W3TaSe4Te4 (P3m1), Br-for-Te substitution (site 2 of 4), 1 of 12 replaced; PET-OMat-S (machine-learned potential) (remark: doubtful: it includes the strain energy of another functional's geometry); substitution energy: 0.40 eV
Al3Ag2Ni(1 1 0) surface (P4/mmm), thickness t = 6.3 Å; DFT (LDA); density of states within about 0.2 eV of the Fermi level: 0.365 states/eV per atom
InPd2La(10-10) surface (P63/mmc), thickness t = 8.0 Å; DFT-PBEsol; density of states within about 0.2 eV of the Fermi level: 0.654 states/eV per atom
MoTiN2(11-20) surface (P-6m2), thickness t = 8.6 Å; DFT (LDA); work function: 4.01 eV
Sc2LuN3(10-10) surface (P-3m1), thickness t = 8.4 Å; MACE-MPA-0 (machine-learned potential); surface energy: 2.59 J/m²
cobalt antimony sulfide (CoSbS) (P213), (0 0 1) slab, thickness t = 11.5 Å; DFT (LDA); electron affinity: 4.69 eV
GaCCl (P-3m1), neutral antisite Cl on the C sublattice, calculated in a cell of 24 atoms; rev-vdW-DF2; mean outward shift of the defect site's first shell of neighbours: 0.480 Å; largest shift of a host atom: 0.480 Å
Ti2MnMgO6 (R3); DFT-PBE; lattice constant a: 5.127 Å; lattice constant c: 14.13 Å
Ga2AlAs3 (P63mc), Cd substituting for Ga (site 2 of 2), 1 in 12; DFT (r2SCAN); lattice constant a: 4.004 Å; lattice constant c: 19.91 Å; mean distance from the doped site to its 4 nearest neighbours: 2.602 Å; change in volume per atom: 1.049 %
Sn3SSe5 (R3), sheet, 1 layer; PET-MAD-S 1.6+D3(BJ) (machine-learned potential); formation energy: -0.38 eV per atom
Sr2ZrSnO6 (P4/mbm); PET-OMat-S (machine-learned potential); volume: 14.0 Å³ per atom
Hf2CN(1 1 0) surface (P4/mmm), thickness t = 9.1 Å; DFT-PBE; density of states within about 0.2 eV of the Fermi level: 0.181 states/eV per atom